First-principles data

At the GLLB-SC level, PbZn3Se2Te2 (space group Cm, no. 8) shows an electron effective mass m* of 0.17 m0. At the HLE17 level, In2Ga2AlAs5 (space group I-4m2, no. 119) shows an electron effective mass m* of 0.03 m0.